DFT results

Compound & System & Method & Remark & Initial-state O 1s core-level shift (CLS) from the mean O binding energy in the defect-free film [eV] & Initial-state O 1s core-level binding energy shift relative to the same atom in the defect-free structure [eV] \\
\hline
InGaZnO$_{4}$ with an amorphous structure & O atom (bonded to 1 In, 1 Ga and 1 Zn; 3.27 Å from the defect) at an O vacancy (charge +2; the missing O was bonded to 2 In and 1 Ga; nearest metals In at 2.3 Å, Ga at 2.9 Å, In at 3.0 Å, Ga at 3.7 Å and Ga at 3.8 Å) & DFT-r2SCAN & not checked against measurements; a learned potential made the glass; without the cell's charged background, about 0.2 eV higher per unit of positive charge; with the core hole its sign may differ & -0.54 & 0.00 \\